DFT-HSE06 predicts that a Si atom (bonded to 4 Si at 2.35 to 2.37 Å; 2.9 Å from the defect's centre; 7.6 Å into the Si0.75Ge0.25 from the interface) at interstitial H (charge -1; 7.7 Å into the Si0.75Ge0.25 from the interface) in a stack of Si pseudomorphically strained on Si0.75Ge0.25(001) (remark: one small model of the interface) has a q_IAO(Si) in the ground state of 0.01 e.
r²SCAN+rVV10 predicts that one Y atom on free-standing monolayer h-BN with a 21.8° tilt boundary of pentagons and heptagons, with N-N bonds (where it lands from below) has a QTAIM charge of Y of 0.74 e, a Hirshfeld magnetic moment of Y of 0.83 μB, a total spin moment of the cell of 1 μB, a minimum Y–N distance of 2.47 Å and a minimum Y–B distance of 2.52 Å.